First-principles data

Compound; Symmetry; System; Theory; Remark; Formation energy [eV]
bismuth orthotantalate; Pnc2; V_{Ta}[0] defect, 24-atom cell, from the pure elements; SevenNet-0+D3(BJ) (machine-learned potential); -; 14.2
B4P2AsSb; R3m; V_{P}[0] defect (site 2 of 2), 72-atom cell, from the pure elements; r²SCAN+D3(BJ)-ATM; doubtful: it includes the strain energy of another functional's geometry; 5.8
ZnKB3O6; P-1; V_{O}[0] defect (site 6 of 6), 44-atom cell, from the pure elements; MACE-MPA-0 (machine-learned potential); -; 6.2
Fr3As; P63/mmc; neutral O interstitial, 24-atom cell, from the pure elements; DFT (PBEsol); -; -1.7
SnZnSiO5; Amm2; V_{Sn}[0] defect, 48-atom cell, from the pure elements; r2SCAN meta-GGA; doubtful: it includes the strain energy of another functional's geometry; 9.4
Y4MgTe5; I4/m; B_{i}[0] defect, 30-atom cell, from the pure elements; DFT (PBEsol); -; 1.6
Pd4MgSb; C2/m; V_{Pd}[0] defect (next to 3 Mg, 7 Pd and 2 Sb), 36-atom cell, from the pure elements; optB88-vdW; doubtful: it includes the strain energy of another functional's geometry; 0.3
SnHf2GeO8; P2/m; Ge_{Hf}[0] defect, 24-atom cell, from the pure elements; r²SCAN+D3(BJ); -; 6.3
InTiZr2; P4/mmm; V_{Zr}[0] defect, 32-atom cell, from the pure elements; r²SCAN+SOC; doubtful: it includes the strain energy of another functional's geometry; 2.2
GaCrInF6; C2; Ga_{i}[0] defect, 27-atom cell, from the pure elements; HSE06 hybrid DFT; -; 2.0
Rh5Ge7; I4mm; V_{Ge}[0] defect (site 3 of 3), 36-atom cell, Ge-rich; HSE06 hybrid DFT; doubtful: it includes the strain energy of another functional's geometry; 2.1
Zr5NbC6; C2/m; neutral B interstitial, 36-atom cell, from the pure elements; MS0; doubtful: it includes the strain energy of another functional's geometry; 2.3
AlIn3As4; Cm; In_{As}[0] defect (site 4 of 8), 48-atom cell, from the pure elements; MACE-MPA-0 (machine-learned potential); -; 1.5
CuAg4; C2/m; V_{Ag}[0] defect, 30-atom cell, Cu-rich; r2SCAN meta-GGA; -; 0.9
SnAg4Sr2Ge3; P-4m2; V_{Ag}[0] defect (site 2 of 3), 30-atom cell, from the pure elements; HSE06 hybrid DFT; doubtful: it includes the strain energy of another functional's geometry; 1.4
Sn3In5; P4/mmm; V_{In}[0] defect (site 1 of 3), 32-atom cell, Sn-rich; r2SCAN meta-GGA; -; 0.3